Computed values

Formula & Symmetry & System & Method & Remark & Result \\
\hline
HfZr2Rh6Ga3 & Immm & at 7.5 GPa & PBEsol+DMFT & - & largest screened d-shell local moment in the paramagnetic phase 0.057 μB; largest instantaneous d-shell magnetic moment 1.203 μB; QP mass enhancement 1.051 \\
Co$_{4}$Si & I4/m, no. 87 & -1.5% [001] uniaxial strain, lateral dimensions fixed & PBEsol+DMFT & - & largest screened d-shell local moment in the paramagnetic phase 0.428 μB; largest instantaneous d-shell magnetic moment 1.491 μB; QP mass enhancement 1.754 \\
Sn$_{2}$TiS$_{4}$Se$_{2}$ & P$\bar{3}$m1, no. 164 & - & PBEsol+DMFT & - & largest screened d-shell local moment in the paramagnetic phase 0.060 μB; largest instantaneous d-shell magnetic moment 1.403 μB \\
NiRu$_{5}$ & P4/mmm, no. 123 & with the lattice vectors of Fe$_{5}$Ni & PBEsol+DMFT & - & largest screened d-shell local moment in the paramagnetic phase 0.138 μB; largest instantaneous d-shell magnetic moment 1.556 μB; QP mass enhancement 1.241 \\
InPd$_{5}$P & P4/mmm, no. 123 & with the lattice vectors of Ni$_{5}$InP & PBEsol+DMFT & - & largest screened d-shell local moment in the paramagnetic phase 0.000 μB; largest instantaneous d-shell magnetic moment 0.729 μB; QP mass enhancement 1.016 \\
Al$_{2}$CuMo & P4/mmm, no. 123 & - & PBEsol+DMFT & - & largest screened d-shell local moment in the paramagnetic phase 0.350 μB; largest instantaneous d-shell magnetic moment 1.719 μB; QP mass enhancement 1.334 \\
TiCuZn & P4mm & - & PBEsol+DMFT & - & largest screened d-shell local moment in the paramagnetic phase 0.439 μB; largest instantaneous d-shell magnetic moment 1.746 μB; QP mass enhancement 1.341 \\
PtRu$_{2}$ & R32, no. 155 & - & PBEsol+DMFT & - & largest screened d-shell local moment in the paramagnetic phase 0.171 μB; largest instantaneous d-shell magnetic moment 1.603 μB; QP mass enhancement 1.184 \\
ZrV2N & P4/nmm & - & PBEsol+DMFT & - & largest screened d-shell local moment in the paramagnetic phase 0.411 μB; largest instantaneous d-shell magnetic moment 1.931 μB; QP mass enhancement 1.350 \\
Cr$_{3}$Sr$_{2}$As$_{2}$O$_{2}$ & I$\bar{4}$m2, no. 119 & - & PBEsol+DMFT & - & largest screened d-shell local moment in the paramagnetic phase 3.662 μB; largest instantaneous d-shell magnetic moment 3.857 μB \\
VZrSe$_{2}$Te$_{2}$ & P2/m, no. 10 & with the lattice vectors of ZrHfSe$_{2}$Te$_{2}$ & PBEsol+DMFT & - & largest screened d-shell local moment in the paramagnetic phase 1.499 μB; largest instantaneous d-shell magnetic moment 2.238 μB; QP mass enhancement 2.470 \\
VRuFe4 & F-43m & on the lattice of TaRuFe4 & PBEsol+DMFT & - & largest screened d-shell local moment in the paramagnetic phase 1.375 μB; largest instantaneous d-shell magnetic moment 2.216 μB; QP mass enhancement 3.007 \\
rhombohedral CuLaO$_{3}$ & - & -1.2% strain applied along the [11$\bar{2}$0] axis & PBEsol+DMFT & - & largest screened d-shell local moment in the paramagnetic phase 0.111 μB; largest instantaneous d-shell magnetic moment 0.942 μB; QP mass enhancement 1.317 \\
Ni$_{3}$O$_{8}$ & R$\bar{3}$, no. 148 & - & PBEsol+DMFT & not the ground state & largest screened d-shell local moment in the paramagnetic phase 1.281 μB; largest instantaneous d-shell magnetic moment 1.621 μB; QP mass enhancement 5.791 \\
Zn$_{3}$Rh$_{2}$La & P6/mmm, no. 191 & - & PBEsol+DMFT & - & largest screened d-shell local moment in the paramagnetic phase 0.040 μB; largest instantaneous d-shell magnetic moment 1.071 μB; QP mass enhancement 1.054 \\
CoRhReSi & F$\bar{4}$3m, no. 216 & with the lattice vectors of MnRhCoSi & PBEsol+DMFT & - & largest screened d-shell local moment in the paramagnetic phase 0.544 μB; largest instantaneous d-shell magnetic moment 1.442 μB; QP mass enhancement 1.453 \\
L12 Co$_{3}$Ta & Pm$\bar{3}$m, no. 221 & under biaxial strain of +1.6% in the (111) plane & PBEsol+DMFT & - & largest screened d-shell local moment in the paramagnetic phase 0.235 μB; largest instantaneous d-shell magnetic moment 1.449 μB; QP mass enhancement 1.508 \\
NbZr & P4/nmm, no. 129 & - & PBEsol+DMFT & - & largest screened d-shell local moment in the paramagnetic phase 0.150 μB; largest instantaneous d-shell magnetic moment 1.753 μB; QP mass enhancement 1.060 \\
AuV & P4/nmm, no. 129 & - & PBEsol+DMFT & - & largest screened d-shell local moment in the paramagnetic phase 0.749 μB; largest instantaneous d-shell magnetic moment 2.069 μB; QP mass enhancement 1.751 \\
GaNiIrBa & R3m, no. 160 & - & PBEsol+DMFT & - & largest screened d-shell local moment in the paramagnetic phase 0.118 μB; largest instantaneous d-shell magnetic moment 0.999 μB; QP mass enhancement 1.246 \\
Ti$_{2}$SbS & R3m, no. 160 & - & PBEsol+DMFT & - & largest screened d-shell local moment in the paramagnetic phase 0.160 μB; largest instantaneous d-shell magnetic moment 1.659 μB; QP mass enhancement 1.207 \\
HfTiNbN3 & I4mm & at 1.5 GPa & PBEsol+DMFT & - & largest screened d-shell local moment in the paramagnetic phase 0.093 μB; largest instantaneous d-shell magnetic moment 1.601 μB; QP mass enhancement 1.140 \\
IrAgNiCo & Pmm2, no. 25 & -1% strain applied along the [010] axis & PBEsol+DMFT & - & largest screened d-shell local moment in the paramagnetic phase 1.179 μB; largest instantaneous d-shell magnetic moment 1.763 μB; QP mass enhancement 2.568 \\
V4SnO2Se & P-6m2 & - & PBEsol+DMFT & - & largest screened d-shell local moment in the paramagnetic phase 0.310 μB; largest instantaneous d-shell magnetic moment 1.834 μB; QP mass enhancement 1.403 \\